trigonal Tl2BaTe2 in P-3m1, No. 164 by r2SCAN+rVV10 → density 6.64 g/cm³, cohesive energy 3.39 eV/atom
monoclinic AgAuI2Cl2 in C2/c, No. 15 by r2SCAN+D4 → net magnetic moment 0.00 μB per atom
tetragonal NaB2PO6 in P43, No. 78 by r2SCAN (remark: without LO-TO splitting) → highest zone-center phonon frequency 1356 cm⁻¹
cubic ordered AgI0.75Br0.25 in Pm-3m, No. 221, gap: HSE06, wavelength: 589, thickness: 500 by an independent-particle absorption spectrum (r2SCAN+rVV10, shifted to HSE06's gap) → calculated height of the onset of absorption above the band gap 2.33 eV, spread of the onset of absorption between polarisations 0.00 eV, absorption coefficient at 589 nm 0.00 per μm, limiting solar efficiency of a film 500 nm thick 0.4 %, refractive index at 589 nm 2.60, birefringence at 589 nm 0.000